Simulation summary

InAlGaBP4 (Pm)
functional: DFT (PBEsol)
computed E_gap: 0.37 eV